DFT results

Task: estimate the PET-OMAD-S (machine-learned potential) result for trigonal ordered HfS0.5Se1.5 (space group P3m1) (remark: doubtful: it includes the strain energy of another functional's geometry).
Answer: formation enthalpy -1.39 eV/atom

Task: estimate the revTPSS result for ThCr2Si2-type As2LaPd2 (remark: doubtful: it includes the strain energy of another functional's geometry).
Answer: formation enthalpy -0.93 eV/atom

Task: estimate the PET-MAD-S 1.6 (machine-learned potential) result for rhombohedral F4NaSb (space group R-3m).
Answer: formation enthalpy -2.57 eV/atom

Task: estimate the r²SCAN+rVV10 result for tetragonal Ge5Si4Ta (space group I-4m2) (remark: doubtful: it includes the strain energy of another functional's geometry).
Answer: formation enthalpy 0.30 eV/atom

Task: estimate the DFT-PBE result for ilmenite-type ZnSnO3 (space group R-3) (remark: doubtful: it includes the strain energy of another functional's geometry).
Answer: formation enthalpy -1.49 eV/atom

Q: What does PBE+U give for tetragonal manganese mercury fluoride (Mn2HgF6) (space group P4_2/mnm)?
A: The formation enthalpy is -2.54 eV/atom.

Q: What does DFT-PBE give for Li2Cu2SnS4 (space group I-42m)?
A: The formation enthalpy is -0.50 eV/atom.

Q: What does PET-MAD-S 1.6 (machine-learned potential) give for a two-dimensional (2D) nanosheet of tin indium telluride (SnIn2Te4)?
A: The formation enthalpy is -0.36 eV/atom.

Q: What does PET-OMat-S (machine-learned potential) give for tetragonal scandium iron tin carbide (ScFe5Sn2C2) (space group I4/mmm) (remark: not the ground state)?
A: The formation enthalpy is 0.00 eV/atom.

Task: estimate the PET-OMat-S (machine-learned potential) result for monoclinic tantalum gallium arsenide (TaGaAs) (space group C2).
Answer: formation enthalpy -0.21 eV/atom

Task: estimate the DFT-PBEsol result for ZrCd3 (space group I4/mmm).
Answer: formation enthalpy -0.10 eV/atom

Experimentally, SiO2 (alpha quartz, P3121) has a formation enthalpy of -910.94 kJ/mol.
Q: What does PBEsol+D3 give for SiO2 (space group P6222) (remark: doubtful: it includes the strain energy of another functional's geometry)?
A: The formation enthalpy is -2.73 eV/atom.

Task: estimate the DFT-PBEsol result for orthorhombic tantalum titanium iridium oxide (TaTi2IrO8) (space group Pmmm).
Answer: formation enthalpy -2.49 eV/atom

Task: estimate the SCAN result for monoclinic AsNbP2TaW (space group Cm) (remark: doubtful: it includes the strain energy of another functional's geometry).
Answer: formation enthalpy -0.62 eV/atom

Q: What does DFT (LDA) give for rhombohedral ordered AlAs0.5Sb0.5 (space group R3m)?
A: The formation enthalpy is -0.30 eV/atom.

Q: What does PBE+D3(BJ) give for monoclinic hafnium niobium tin selenide (HfNbSn2Se8) (space group Cm)?
A: The formation enthalpy is -0.66 eV/atom.